Q: What does PBEsol ΔSCF on r2SCAN+rVV10 geometries give for an N atom (in C7H11HfN; bonded to 2 C and Hf; accepting an H bond from O) of the adsorbed product of the step O-Hf(C5H5)(NMe2)2* + H → O-Hf(C5H5)(NMe2)* + HNMe2 (earlier: HfCp(NMe2)3 binds at O-H and loses NMe2 as HNMe2) on α-cristobalite SiO₂(101) with 4.9 Q³ silanols/nm² (coverage 0.61 per nm²) (remark: not checked against measurements; the product may have lower forms)?
A: The N 1s core-level shift (CLS) from the N site with 2 C and one Hf as bonded neighbors in gas-phase Hf(C5H5)(NMe2)3 is -0.01 eV.

Q: What does r2SCAN+rVV10 give for the reaction O-H* + Mo(NtBu)2(NMe2)2 → O-Mo(NtBu)(NHtBu)(NMe2)2* (Mo(NtBu)2(NMe2)2 = bis(tert-butylimido)bis(dimethylamido)molybdenum) on amorphous MoO₃ with 4.1 OH/nm² (model of the native oxide on Mo) (1.46 nm² cell) (remark: this method missed its lab check on barriers; a lower path may exist; one patch of a glass that a learned potential made)?
A: The TS energy relative to separated reactants is -1.34 eV.

Q: What does ωB97M-V/SMD//B3LYP-D4 with 12 explicit outer waters give for [FeF₂(OH)(H₂O)₃] in water (octahedral, sextet)?
A: The summed IAO partial charge of the outer waters is 0.12 e.

Task: estimate the LAK on r2SCAN geometries result for a Zn atom (bonded to 4 O; 3.17 Å from the defect) at an O vacancy (charge +2; the missing O was bonded to 2 In and 2 Zn; nearest metals Zn at 2.0 Å, In at 2.2 Å, In at 2.5 Å, Zn at 2.6 Å and Ga at 3.1 Å) in amorphous InGaZnO4 (remark: such values missed their lab check; a learned potential made the glass; includes a lasting rearrangement of the glass).
Answer: ⁶⁷Zn C_Q -32.4 MHz

Q: What does DFT-r2SCAN give for yttrium at the boron position (Y_B) in Al₇BN₈ [Cm, monoclinic] (an ordered alloy) (remark: this charge state isn't settled; may be far off, from a poor partition)?
A: The Bader charge on Y for defect charge state q = -2 is 1.97 e.

Q: What does r2SCAN-D4/SMD//B3LYP-D4 give for the aqueous reaction H3PO4 + Si(OH)3(OBF(OH)) → P(O)(OH)2(OBF(OH)) + Si(OH)4 (undissociated molecules at 1 mol/L in pure water, no explicit solvent) (remark: checked against only a few measurements)?
A: The ΔG of reaction (25 °C) is 7.3 kJ mol⁻¹.

Q: What does r2SCAN+rVV10 give for the reaction Si-O + HBr → Si-Br + H-O of one molecule with one Si-O bond in OSG (SiCOH) with a Si-CH₂-Si to Si-O-Si ratio of 1:3 (Si₃₂C₁₆O₄₈H₃₂ cell) (at one 1.62 Å bond picked as typical, with the attacked Si bonded to 4 O, and the leaving O to 2 Si at an angle of 144° to the bond) (remark: this method missed its lab check on reaction energies; the glass is a bond-switching model; the attacked bond doesn't fully break)?
A: The reaction free energy ΔG (T = 25 °C, p = 1 bar for each gas) is 1.46 eV, the reaction free energy ΔG (T = 400 °C, p = 1 bar for each gas) is 2.04 eV and the reaction free energy ΔG (T = 900 °C, p = 1 bar for each gas) is 2.79 eV.

Q: What does r2SCAN+rVV10 give for the band of the Si-H stretch of SiH bonded to three Si (one mode per cell) at the reacting site after the step GeH4(g) → GeH3* + H* (at two neighbouring top atoms (bare Si and bare Si)) on otherwise H-saturated Si(111) surface (1.2 nm² cell) (remark: the product may have lower forms)?
A: The bond length averaged over the stretching bonds is 1.495 Å and the longitudinal interatomic force constant (Cartesian IFC) of the bond is 15.8 eV/Å².

Task: estimate the DFT-r2SCAN result for Mgᵢ migration in 4H-silicon carbide [P6₃mc, hexagonal] (path: the lowest for long-range travel within one plane, charge +2) (remark: not checked against measurements).
Answer: E_m(ΔV/V_0 = -1.5%, hydrostatic strain) 2.589 eV, E_m(ΔV/V_0 = +1.5%, hydrostatic strain) 2.421 eV, activation energy for migration under -2% biaxial strain in the (001) plane 2.312 eV, activation energy for migration under +2% biaxial strain in the (001) plane 2.652 eV, lowest migration barrier over all orientations with uniaxial stress along [100] giving -1% strain 2.440 eV and lowest migration barrier over all orientations with uniaxial stress along [100] giving +1% strain 2.521 eV

Task: estimate the HSE06 on r2SCAN+rVV10 geometries result for Pca2₁ ZrO₂ with 6.25% Gd on cation sites, compensated by vacancies on 1.56% of O sites (clamped to the polar phase's (001) plane at +2% biaxial strain, in its own lowest orientation, one quasi-random Zr30Gd2O63 cell) (remark: not checked against measurements; 4f levels left out).
Answer: calculated band-gap energy (counting any defect levels) 5.01 eV

Task: estimate the RPBE ΔSCF on r2SCAN+rVV10 geometries result for a C atom (in C10H10ClHf; bonded to H, 2 C and Hf; one of 8 alike) of reacted HfCp2Cl2 (split into C10H10ClHf (on Ru) and Cl (on Ru)) on clean Ru(0001) surface (coverage 0.99 per nm²) (remark: its lab check passed, but had no case like this; other products may be lower; a charge-transfer final state, so the main line may lie higher).
Answer: C 1s binding energy (referenced to the Fermi level, calibrated to one measured line) 284.73 eV

Q: What does r2SCAN+rVV10 give for Be-substituted wurtzite ZnO (16.7% cation-site substitution) (stress-free, one quasi-random Zn40Be8O48 cell, uniform polarization reversal through the layered hexagonal structure)?
A: The average anion displacement relative to the cations is 1.218 Å and the path-averaged effective charge of an anion is -1.99 e.

Q: What does LDA on r2SCAN geometries give for the coherent twin boundary with (111) as the twin plane in Ir (iridium) [Fm-3m, cubic] (under 2% tensile biaxial strain in the plane) (remark: not checked against measurements)?
A: The fault energy per unit area is 159 mJ/m².

Task: estimate the r2SCAN+rVV10 result for the reaction AlI* + 2 F* → Al vacancy + AlF2I(g) at a top Al atom (originally bonded to 5 F) on fivefold-coordinated site on the α-AlF₃ (01-12) surface (1.92 nm² cell) (remark: not checked against measurements; a state may be metastable).
Answer: energy cost of releasing the etch product from the surface into the gas phase 4.96 eV

Q: What does ωB97M-V//r2SCAN+rVV10 give for the reaction Al(C2H5)* + 2 F* → Al vacancy + AlF2(C2H5)(g) at a top Al atom (originally bonded to 4 F and 2 O) on amorphous AlOF (in a rebuilt form of the surface, 1.39 nm² cell) (remark: not checked against measurements; one site of one small amorphous model)?
A: The energy cost of releasing the etch product from the surface into the gas phase is 5.10 eV.

Task: estimate the DFT-r2SCAN result for Pca2₁ Hf₀.₅Zr₀.₅O₂ with 12.5% La on cation sites, compensated by vacancies on 3.12% of O sites ((001) film at 0% biaxial strain, one quasi-random Hf14Zr14La4O62 cell, single domain, axis 1 the long one and 3 along the polarization as counted from fluorite) (remark: not checked against measurements).
Answer: stress-form piezoelectric constant (e33) -0.49 C m⁻², stress-form piezoelectric constant (e31) -1.04 C m⁻², stress-form piezoelectric constant (e32) -1.48 C m⁻², stress-form piezoelectric constant (e15) -0.07 C m⁻² and stress-form piezoelectric constant (e24) 0.55 C m⁻²

Q: What does DFT-HSE06 give for interstitial N in a heterostructure of amorphous HfO₂ between TiN(111) electrodes carrying 5.2 extra O per square nanometre (1.6 Å from the electrode's outer plane at interface 1, 8.6×10¹³ per cm²) (remark: one site in one model; the defect moves or rebonds away from this site; includes a wider rearrangement of the stack; run without spin; not checked against measurements)?
A: The formation energy with the electron reservoir at the electrode Fermi level and N₂ molecules as the atomic reservoir is -3.63 eV.

Q: What does DFT-r2SCAN give for nitrogen-doped germanium (Fd-3m) with a substitutional dopant concentration of 6.8×10²⁰ cm⁻³ (1.56 at.%) (periodic array of neutral dopants, at the undoped r2SCAN lattice)?
A: The average relative change in lattice parameter for an unconstrained cell is -0.482 % and the linear lattice strain per unit dopant concentration is -7.05 Å^3.

Task: estimate the optB86b-vdW result for a bilayer of WSSe (Se-W-S from the bottom) on MoSe2 in AbA BaB stacking (sites lettered from the bottom, anions in capitals, strained to a common lattice) (remark: not checked against measurements).
Answer: VB edge position relative to E_vac on the upper side -5.853 eV and conduction band minimum relative to the top vacuum level -4.700 eV

Task: estimate the RPBE//rev-vdW-DF2 result for CO adsorbed on Si-terminated tetragonal MoSi2(112) (remark: the same calculation in rev-vdW-DF2 missed its lab check).
Answer: binding energy to the surface (negative if bound) -0.32 eV and reaction energy to form it from the gases CH₄, H₂O and H₂ 2.40 eV

Task: estimate the DFT-r2SCAN result for Pca2₁ HfO₂ with 9.38% Ni on cation sites, compensated by vacancies on 4.69% of O sites (stress-free, one quasi-random Hf29Ni3O61 cell, single domain, axis 1 the long one and 3 along the polarization as counted from fluorite) (remark: not checked against measurements).
Answer: C11 342 GPa, C22 362 GPa, C33 366 GPa, C23 121 GPa, C13 108 GPa and C12 135 GPa

Task: estimate the PBE0-D3(BJ)//ωB97X-D3(BJ) result for gaseous Fe(CO)3(NCMe)⁺ (quartet, cation of: (acetonitrile)tricarbonyliron) (remark: a ground state's spin is unsure).
Answer: ΔE_elec (doublet − quartet) 0.05 eV

Q: What does B3LYP-D4/C-PCM give for the first transition state in the aqueous oxidation of the Si-H bond of Si(SiH3)3-H (a cluster model of silicon) by H2O2 with F⁻ (3 further explicit waters, etchant at 1 mol/L, its parts already together, multistep oxidation; at this point: Si-F forms)?
A: The length of the Si–H bond to the leaving group is 1.492 Å, the magnitude of the imaginary wavenumber is 102 cm^-1, the silicon–fluorine separation along the forming bond is 2.181 Å and the angle between the incoming and leaving groups at the reaction center is 81 degrees.

Task: estimate the rev-vdW-DF2 result for an ordered monolayer of the alcohol C18H38O (R-OH → RO* + ½ H2, R = octadecyl) on bare W(110) surface (3.54 molecules per nm², 1 per cell) (remark: this kind of calculation missed its lab check; such changes were mostly too negative).
Answer: change in work function after coating (Δφ) -1.96 eV